DFT results

PBEsol+SOC predicts that Pt₂PdMg₃Sc₃ in No. 189 has a median phonon energy weighted by contribution to the resistivity at 77 K of 6.2 meV. DFT-r2SCAN gives Mg2TiRh5B2 in P4/mbm a median phonon energy weighted by contribution to the resistivity at 77 K of 16 meV.